DFT results

When Zr6ZnSn (space group Pm-3) is calculated with r²SCAN (remark: the crystal is unstable), the negative of the reaction energy for H$_{2}$ uptake is 2.14 eV per molecule.
When In2Te (space group P-3m1) is calculated with r2SCAN+rVV10, the shear modulus is 7 GPa and the Young's modulus is 20 GPa.
We ran r²SCAN on the (210) surface of β-SnB$_{4}$O$_{7}$ and found that its specific surface energy is 0.75 J/m^2.
When Ba$_{2}$Sr(PO$_{4}$)$_{2}$ (space group R$\bar{3}$m) is calculated with AFQMC on cohesion (with the RPA's size correction), the E$_{coh}$ (AFQMC) is 5.816 eV atom⁻¹ and the correlation fraction of the cohesive energy (E$_{coh}$^corr/E$_{coh}$) is 34 %.
We ran r2SCAN+U on trigonal TiNiTeO6 (space group #163) and found that its density is 5.56 g/cm^3 and its decomposition energy (negative if stable) is 56 meV/atom.
When GaAs (zincblende, F-43m) is measured, the band gap is 1.4 eV. When 2H-GaAs is calculated with GW (G₀W₀@HSE06), the computed band gap is 1.64 eV.
When LuSnSbO6 (space group P312) is calculated with DD-RSH-CAM with spin-orbit coupling, the computed band gap is 6.29 eV.
When the (10$\bar{1}$) surface of LiVMoO$_{6}$ (space group Cm) is calculated with r²SCAN, the specific surface energy is 0.48 J/m^2.